Computed values

r2SCAN meta-GGA predicts that a tetragonal V4N3(100) slab (space group I4/mmm, no. 139) (8.1 Å thick film) has a density of states within about 0.2 eV of the Fermi energy of 0.657 states/eV per atom.
r²SCAN+SOC predicts that the neutral silicon vacancy (site 9 of 15) in trigonal ordered Sn0.0625Si0.9375 (space group P3m1, no. 156) (64-atom host supercell, Si-rich regime) (remark: doubtful: it includes the strain energy of another functional's geometry) has a formation energy E_f of 3.4 eV.